Ag3VS3Te (R3m); DFT (PBEsol) (remark: without LO-TO splitting); maximum zone-center phonon frequency (no LO-TO splitting) 400 1/cm
potassium tetrafluoromanganate(II) (I4/mmm, No. 139); HSE06 hybrid DFT; maximum local spin moment 4.640 μ_B [measured: ordered moment 4.54 μB (K2NiF4 type, single crystal, for Mn, 4.2 K, neutron scattering)]
C8H4Cr2Se8P2 (Cmce); r2SCAN+rVV10; calculated energy gap 1.0 eV
intermetallic FeNb2Ga2 (P4/mbm, No. 127); PET-OMat-S (machine-learned potential); elastic stiffness coefficient c11 106.7 GPa; elastic stiffness coefficient c12 173.0 GPa; elastic stiffness coefficient c13 144.4 GPa; elastic stiffness coefficient c33 233.4 GPa; elastic stiffness coefficient c44 125.9 GPa
ordered Mg0.5Zn0.5S (P-4m2, No. 115), biaxially strained by +1.5% in the (001) plane; DFT (PBEsol); strain along the (001) plane normal -1.980 %
TaNb5C3Te6 (Cm, No. 8); r2SCAN+D3(BJ); average volume per atom 20 A^3/atom
Mn2Ni2Au (P4/mbm); HSE06 hybrid DFT; calculated energy gap 0.0 eV
HgScAu (Cmcm); HISS; calculated energy gap 0.0 eV